First-principles data

Crystal, Method, Remark, Energy relative to the free gas (at the transition state for passing through) [eV]
one H2O molecule on free-standing graphene with a four-atom hole (one C and its three neighbours), RPBE-D3(0) on r2SCAN+rVV10 geometries, "r2SCAN+rVV10 missed its lab check on the few such cases measured; partly strain, at r2SCAN+rVV10's lattice constant", 3.50